amorphous SiO$_2$ after drying, with 1.4 free OH/nm² and exposed, strained Si centers, Si atom (bonded to 3 C and N) of intact adsorbed trimethyl(pyrrolidino)silane, coverage 0.69 × 10¹⁴ cm⁻² / HSE06 ΔSCF on r2SCAN+rVV10 geometries (remark: its lab check passed, but had no case like this; one small patch, and a learned potential made the glass; the surface is metastable, as it has a lower form) / binding energy E$_b$ of the silicon 2p3/2 level with respect to the vacuum level of the surface without adsorbates (calibrated to one measured line): 107.28 eV / ΔE$_B$(Si 2p3/2) relative to the substrate line: -1.57 eV
monoclinic (P21/c) HfO2, clamped to the polar phase's (111) plane at -2% biaxial strain, in its own lowest orientation / PBEsol (remark: not checked against measurements; the monoclinic phase is strongly distorted) / energy relative to the polar o-phase (Pca2_1) film: 2.1 meV per formula unit
Rh monomer on Cu(100) / transition-state theory on RPBE with r2SCAN+rVV10's prefactor (remark: the same calculation in r2SCAN+rVV10 missed its lab check on barriers; the prefactor is assumed, and may be tenfold off) / per-path rate constant for adatom exchange with a surface atom at 25 °C: 9.2 s⁻¹ / per-path rate constant for adatom exchange with a surface atom at 100 °C: 2000 s⁻¹ / per-path rate constant for adatom exchange with a surface atom at 250 °C: 940000 s⁻¹ / per-path rate constant for adatom exchange with a surface atom at 400 °C: 2.8e+07 s⁻¹
reaction 3 Mo(C6H6)2(g) + 2 SiH3Cl(g) → Mo3Si(s) + 6 C6H6(g) + SiCl2(g) + 3 H2(g) / r2SCAN+rVV10//rev-vdW-DF2 (remark: this method missed its lab check, putting depositions too far uphill) / electronic contribution to the reaction energy: -4.32 eV / thermodynamic driving force as ΔG of reaction at 200 °C, each gas at 1 bar: -7.84 eV / thermodynamic driving force as ΔG of reaction at 300 °C, each gas at 1 bar: -8.54 eV / thermodynamic driving force as ΔG of reaction at 400 °C, each gas at 1 bar: -9.25 eV
gaseous AlMe2(SMe), name: (methanethiolato)dimethylaluminium / binary-encounter-Bethe (BEB) theory on Hartree-Fock orbitals with an ωB97M-V threshold (remark: not checked against measurements) / total electron-impact ionization cross section at 10 eV: 0.226 Å² / total electron-impact ionization cross section at 12 eV: 1.03 Å² / total electron-impact ionization cross section at 15 eV: 2.70 Å² / total electron-impact ionization cross section at 20 eV: 6.55 Å² / total electron-impact ionization cross section at 30 eV: 11.6 Å² / total electron-impact ionization cross section at 50 eV: 15.2 Å²
tetragonal SrCd$_2$Ga$_2$ (space group I4/mmm, no. 139), r2SCAN-optimized geometry / LAK / G/A (ballistic) across (001): 0.583 ×10¹⁵ S/m² / G/A (ballistic) across (100): 0.450 ×10¹⁵ S/m² / G/A (ballistic) across (110): 0.455 ×10¹⁵ S/m² / G/A (ballistic) across (101): 0.480 ×10¹⁵ S/m² / G/A (ballistic) across (111): 0.467 ×10¹⁵ S/m²
the gas-phase dissociative ionization e⁻ + OsF5 → OsF4 + F⁺ + 2 e⁻ / r2SCAN-D4//ωB97X-D3(BJ) (remark: not checked against measurements; a ground state's spin is unsure) / thermodynamic energy threshold E$_{thr}$ at 0 K: 21.02 eV
R3m InGaZnO$_4$ with 11.1% of the Ga atoms replaced by Ta (1.4×10²¹ cm⁻³), Ga/Zn layer-ordered crystal, periodic neutral dopants, pristine r2SCAN cell, no SOC / r2SCAN (remark: not checked against measurements) / free electrons per dopant: 2
the reaction Ru(C2H5)(Cp)* → Ru(C2H5)* + (Cp)* on Ru(0001) / harmonic transition-state theory on RPBE//rev-vdW-DF2 / log10(k$_1$/s⁻¹), forward step, T = 200 °C: 8.1 / log10(k$_1$/s⁻¹), forward step, T = 300 °C: 9.1 / log10(k$_1$/s⁻¹), forward step, T = 400 °C: 9.8 / log10(k$_{rev}$/s⁻¹) at 300 °C, per site at unit coverages: 3.7
CH$_3$OH* + F* -> CH$_3$O* + HF* on Ir (111) / optB88-vdW//rev-vdW-DF2 (remark: the same calculation in rev-vdW-DF2 missed its lab check; a lower minimum lies just before the saddle; the top lies below the separated reactants or products) / activation energy relative to the separately adsorbed reactants: 0.22 eV
amorphous InGaZnO4, Ga atom (bonded to 4 O; 2.36 Å from the defect) at an O vacancy (charge +2; the missing O was bonded to 1 In, 1 Ga and 1 Zn; nearest metals In at 2.1 Å, Zn at 2.2 Å, Ga at 2.4 Å, Zn at 2.9 Å and Zn at 3.0 Å) / r2SCAN (remark: such values missed their lab check; a learned potential made the glass) / quadrupole interaction constant C_Q of the ⁷¹Ga nucleus: 21.5 MHz / EFG tensor asymmetry: 0.49
the reaction Ta(CH3)2Cl* → Ta(CH3)2* + Cl* on N-terminated ε-TaN(10-11) / optB88-vdW//rev-vdW-DF2 (remark: this method puts whole depositions too far uphill) / energy change of the surface reaction, each species adsorbed on its own: -0.40 eV
the gas-phase dissociation ScS⁻ → Sc + S⁻ / ωB97M-V//ωB97X-D3(BJ) (remark: not checked against measurements) / D(0 K): 4.10 eV
cubic Mo (space group Im-3m, no. 229), migration of a substitutional Ta impurity atom into a neighboring V_Mo, jump vector (0.5, 0.5, 0.5) in fractional coordinates, jump length 2.73 Å / PBEsol (remark: not checked against measurements) / migration barrier: 1.30 eV
the gas-phase dissociation Al(tBu)2 → Al(tBu) + tBu / B2GP-PLYP-D3(BJ)//ωB97X-D3(BJ) (remark: not checked against measurements) / bond dissociation energy D_0: 1.33 eV
the reaction Si2H6* → SiH3SiH2* + H* on Si-terminated PtSi(011) (axes b < a < c) / harmonic transition-state theory on RPBE//rev-vdW-DF2 / log10(k$_{rev}$/s⁻¹) at 300 °C, per site at unit coverages: -0.7 / log10 of the reactive sticking coefficient at 300 °C: -7.2